DFT results

Crystal  Symmetry  Theory  Result
Rb₂AgHgF₆  I4/m  r2SCAN  density ρ 5.54 g/cm^3; E_hull (compound itself excluded from the hull) 10 meV atom⁻¹; cohesion energy 3.12 eV/atom
EuMgAu  Pnma  PBE  density ρ 8.21 g/cm^3; E_hull (compound itself excluded from the hull) -74 meV atom⁻¹; cohesion energy 2.82 eV/atom; density of states at the Fermi level 0.88 per eV per atom